First-principles data

compound & symmetry & system & functional & result \\
\hline
trigonal InGa3Al4N8 & P3m1, trigonal & +1.5% uniaxial strain along [0001] & PET-MAD-S 1.6 (machine-learned potential) & energy relative to the unstrained structure 2.725 meV/atom; applied uniaxial stress (σ > 0 for tension) 5.108 GPa \\
Y6PdIn2 & P-62m & +1.2% shear strain between [1-100] and [11-20] & MACE-MPA-0 (machine-learned potential) & energy relative to the unstrained structure 0.237 meV/atom; shear stress τ 0.224 GPa \\
orthorhombic Ni5In2 & Cccm, orthorhombic & +3% biaxial strain in the (001) plane, other dimensions held & PET-OMat-S (machine-learned potential) & energy relative to the unstrained structure 22.22 meV/atom; mean biaxial stress (tension positive) 7.961 GPa \\
AlB2-type TaB2 & P6/mmm & +3% biaxial strain in the (10-10) plane & MACE-MPA-0 (machine-learned potential) & energy relative to the unstrained structure 25.48 meV/atom; mean biaxial stress (tension positive) 13.95 GPa \\